With r²SCAN, we obtain for Pt2CuS4 (P2/m) a gap slope with pressure of 11.5 meV/GPa, a computed gap slope with log volume of -1.15 eV, a computed least direct gap slope with log volume of 0.26 eV and a hydrostatic bulk modulus of 100 GPa.

With r²SCAN, we obtain for MoNi2B4 (Immm) a plasma frequency of 3.74 eV, a rms Fermi velocity of 3.27 ×10⁵ m/s, a resistivity times mean free path of 13.6 ×10⁻¹⁶ Ω m², a lowest plasma frequency of 3.29 eV, a highest plasma frequency of 4.19 eV and a resistivity times mean free path along best axis of 10.3 ×10⁻¹⁶ Ω m².

Calculations on Sn3GaZn4Ba2 (P-4m2) with r²SCAN yield an electrons per atom (filled shells, Ga 4p) of 2.7, a band centre from the Fermi level (filled shells, Ga 4p) of -2.49 eV, an electrons per atom (filled shells, Sn 5s) of 1.7, a band centre from the Fermi level (filled shells, Sn 5s) of -7.39 eV, an electrons per atom (filled shells, Sn 5p) of 3.8 and a band centre from the Fermi level (filled shells, Sn 5p) of -2.38 eV.

Calculations on WPm6O12 (R-3) with r²SCAN yield an electron mass (in the ab plane) of 15 m_e and an electron mass (along c) of 5.4 m_e.

With r2SCAN shifted to the HSE06 gap, we obtain for FrCaAsO4 (P21/m) an onset of direct absorption at 1 per μm of 5.92 eV, a computed onset above band gap of 0.47 eV, an onset of direct absorption at 10 per μm of 6.72 eV, a direct absorption at 589 nm of 0.00 per μm and an efficiency of an ideal solar cell 0.5 μm thick by direct absorption of 0.0 %.

Calculations on CeNa2Rb2O4 (C2/m) with r²SCAN yield a mean Bader charge (Rb) of 0.80 e, a mean Bader charge (Na) of 0.84 e, a mean Bader charge (Ce) of 2.25 e and a mean Bader charge (O) of -1.38 e.

With r²SCAN, we obtain for Ta2InS4 (Imm2) a mean Bader basin volume (In) of 28.7 Å³, a mean Bader basin volume (Ta) of 13.0 Å³ and a mean Bader basin volume (S) of 23.9 Å³.

Calculations on Y4Te3Se2S2 (C2/m) with r2SCAN+rVV10 shifted to the HSE06 gap yield a refractive index at 589 nm (along b) of 2.91, a refractive index at 589 nm (at 51° from a) of 2.99 and a refractive index at 589 nm (at 36° from c) of 3.67.

With r²SCAN, we obtain for Ag5Mg6 (Immm) a volume of 19.2 Å³/atom.

With r2SCAN+rVV10, we obtain for Np2CeTl2Se6 (C2/m) an electrons per atom (filled shells, Tl 6s) of 1.9, a band centre from the valence band top (filled shells, Tl 6s) of -4.69 eV, an electrons per atom (filled shells, Tl 6p) of 0.9, an electrons per atom (filled shells, Ce 5d) of 1.9, an electrons per atom (filled shells, Ce 4f) of 1.1 and a band centre from the valence band top (filled shells, Ce 4f) of -0.67 eV.

With r²SCAN, we obtain for Y2EuS3 (P-3m1) a computed band gap of 0.00 eV.

Calculations on RuKAsO6 (P312) with r²SCAN yield a formation energy of -1.26 eV/atom.